Computed values

DFT (r2SCAN) gives MnAl2VSe5 (Cm) a volume per atom of 23.2 Å³/atom.